Computed values

According to TASK, CdZn5STe3Se2 (No. 6) (at the lattice parameters of MgZn5STe3Se2) has a hole mass (harmonic mean over directions) of 0.368 m_e.
According to r²SCAN, Bi3NbO7 (C2221) (remark: doubtful) has a hole mass (harmonic mean over directions) of 1.438 m_e.
At the revTPSS level, Cu2GaAlO4 (No. 164) (remark: doubtful) shows a hole mass (harmonic mean over directions) of 3.047 m_e.
According to HLE16, Cs3Tl2GaO6 (No. 12) (under biaxial strain of +0.75% in the (010) plane) (remark: doubtful) has a hole mass (harmonic mean over directions) of 2.981 m_e.
At the MN15-L level, SiCl4 (I-43m) shows a hole mass (harmonic mean over directions) of 2.743 m_e.
At the r2SCAN+rVV10 level, C6H16I2N2Pd (C2/c) (at 1 GPa) (remark: doubtful) shows a hole mass (harmonic mean over directions) of 1.986 m_e.
At the rVV10 level, C10H6F6N2O2 (No. 2) (remark: doubtful) shows a hole mass (harmonic mean over directions) of 6.627 m_e.
According to rev-vdW-DF2, InPS2Se2 (P1) (remark: doubtful) has a hole mass (harmonic mean over directions) of 0.754 m_e.
At the rev-vdW-DF2 level, AlBNP (No. 12) (P = 15 GPa) shows a hole mass (harmonic mean over directions) of 0.505 m_e.
According to r²SCAN, YLu2NbO7 (No. 63) has a hole mass (harmonic mean over directions) of 2.202 m_e.
According to PBEsol, LiMg2AlSe4 (No. 82) (remark: doubtful) has a hole mass (harmonic mean over directions) of 0.582 m_e.
According to PBEsol, Tl2Al2SeS3 (No. 12) has a hole mass (harmonic mean over directions) of 1.125 m_e.
At the TASK level, InBiSe2 (R3m) shows a hole mass (harmonic mean over directions) of 0.213 m_e.
According to LDA, chalcopyrite LiInTe2 has a hole mass (harmonic mean over directions) of 0.343 m_e.
According to SCAN+rVV10, CdMgS2 (No. 122) (at the lattice parameters of PbMgS2) has a hole mass (harmonic mean over directions) of 0.565 m_e.
According to rev-vdW-DF2, rhombohedral S (No. 148) (P = 0.5 GPa) has a hole mass (harmonic mean over directions) of 2.050 m_e.